At the r2SCAN with HSE06 band edges + a polaron self-interaction correction level, Sr on In's site in InAl3P4 (P-43m) (an ordered alloy) (remark: such peaks were too low in GaN; this method missed its lab check on levels) shows a photoluminescence peak energy for radiative recombination of a conduction-band electron with the defect in charge state 0 of 1.36 eV.